formula, system, method, remark, result
"Sb_5 on Si(111):CH3, one CH3 per outermost Si atom", most stable three-dimensional or standing geometry, r2SCAN+rVV10, -, shortest Sb-Sb distance within the cluster 2.80 Å; shortest distance to a surface H atom 3.23 Å; net Bader charge on the cluster 0.05 e; net Hirshfeld spin moment on the cluster 1.0 μB; adhesion energy against the free cluster frozen in this shape (positive if bound) 0.50 eV
Sb 3-atom cluster on the bare (001) face of tetragonal W2N (β-Mo2N-type), most stable three-dimensional or standing geometry, DFT-PBEsol, "the surface is metastable, as it has a lower form", shortest Sb-Sb distance within the cluster 2.74 Å; shortest distance to a surface W atom 2.80 Å; net Bader charge on the cluster -0.34 e; net Hirshfeld spin moment on the cluster 0.3 μB; adhesion energy against the free cluster frozen in this shape (positive if bound) 4.20 eV
Sb_3 cluster on monolayer MoS2, most stable three-dimensional or standing geometry, r2SCAN+rVV10, -, shortest Sb-Sb distance within the cluster 2.64 Å; shortest distance to a surface S atom 2.55 Å; net Bader charge on the cluster 0.30 e; net Hirshfeld spin moment on the cluster 0.7 μB; adhesion energy against the free cluster frozen in this shape (positive if bound) 0.72 eV
Sb_3 cluster adsorbed on Mo(110), "lowest-energy 2D structure, lying flat", r2SCAN+rVV10, -, shortest Sb-Sb distance within the cluster 3.27 Å; shortest distance to a surface Mo atom 2.69 Å; net Bader charge on the cluster -0.92 e; net Hirshfeld spin moment on the cluster 0.0 μB; adhesion energy against the free cluster frozen in this shape (positive if bound) 12.08 eV